Calculated properties

We ran HSE06 on B1 AgBr (pressure: 8 GPa) and found that its calculated smallest direct gap is 4.306 eV. Measurements on AgBr (phase not stated) at ambient pressure find a smallest direct gap of 4.44 eV (4.2 K, exciton peak plus binding energy, optical absorption).